Computed values

Q: What does GGA-PBEsol give for Zn$_4$PbS$_5$ (I4/mmm)?
A: The average volume per atom is 18.1 Å^3/atom.

Task: estimate the HSE06 result for BiSnAg (P4/nmm).
Answer: calculated E$_{gap}$ 0.00 eV